Computed values

Crystal & Symmetry & Functional & ΔH$_{f}$ [eV atom⁻¹] \\
\hline
Li2FeRh3O8 & R-3m & r2SCAN+U & -1.41 \\
tetragonal NdPS$_{4}$ & I4$_{1}$/acd, #142 & DFT-r2SCAN & -1.26 \\
TiRh2Zn & P4/mmm & DFT-r2SCAN & -0.81 \\
tetragonal LiPt$_{2}$CdH & P4/mmm, #123 & DFT-r2SCAN & -0.46 \\
hexagonal MnPdCu$_{6}$ & P$\bar{6}$m2, #187 & DFT-r2SCAN & -0.04 \\
Mg5Au4Al & P4/mmm & DFT-r2SCAN & -0.48 \\
tetragonal Mg$_{4}$MnPd$_{5}$ & P4/mmm, #123 & DFT-r2SCAN & -0.67 \\
tetragonal Ti$_{3}$FeCo$_{4}$ & P4/mmm, #123 & DFT-r2SCAN & -0.35 \\
rhombohedral La$_{6}$NbO$_{12}$ & R$\bar{3}$, #148 & DFT-r2SCAN & -3.48 \\
orthorhombic (NH$_{4}$)$_{2}$CrF$_{5}$ & Pnma, #62 & r2SCAN+U+rVV10 & -1.51 \\
cubic MgVCoRu & F$\bar{4}$3m, #216 & DFT-r2SCAN & -0.10 \\
triclinic Na$_{2}$AgPdBr$_{6}$ & P1, #1 & r2SCAN+rVV10 & -0.92 \\
tetragonal Sc$_{2}$Ni$_{6}$P$_{5}$ & I4/mmm, #139 & DFT-r2SCAN & -0.90 \\
monoclinic C$_{5}$H$_{8}$N$_{10}$ & P2$_{1}$, #4 & r2SCAN+rVV10 & 0.09 \\
tetragonal VWRu$_{2}$ & P4/mmm, #123 & DFT-r2SCAN & -0.11 \\
triclinic TlHg$_{2}$InBr$_{4}$ & P1, #1 & r2SCAN+rVV10 & -0.65 \\
γ-Na$_{2}$ZrF$_{6}$ & - & DFT-r2SCAN & -3.64 \\
orthorhombic ZrFeAl$_{4}$ & Pmma, #51 & DFT-r2SCAN & -0.33 \\
tetragonal Sr$_{2}$MgPd$_{3}$Al$_{4}$ & P$\bar{4}$m2, #115 & DFT-r2SCAN & -0.57 \\
hexagonal ScCoGe & P$\bar{6}$2m, #189 & DFT-r2SCAN & -0.67 \\
tetragonal Ni$_{9}$Si$_{2}$Sb & P4/mmm, #123 & DFT-r2SCAN & -0.31 \\
Au2InTe4 & I41/amd & r2SCAN+rVV10 & -0.10 \\
monoclinic Zr$_{4}$Mo$_{2}$Ga$_{3}$C$_{3}$ & C2/c, #15 & DFT-r2SCAN & -0.68 \\
ScPd7 & Fm-3m & DFT-r2SCAN & -0.45 \\